DFT results

Mn6NiBi2 in P-62m was studied in HSE03, where its calculated E_g equals 0.00 eV.
Within SevenNet-0 (machine-learned potential), Lu2Pt2In in #127 is found to have a bulk modulus B of 107 GPa.
FePd7 in #225 (+2.25% biaxial strain in the (110) plane, other dimensions held) was studied in LDA, where its strain energy equals 20.58 meV/atom and its ⟨σ_∥⟩ (tension positive) equals 9.884 GPa.
Within LDA, Ge4SeTe3 in #6 (at 2 GPa) is found to have a V/N of 23.9 A^3/atom.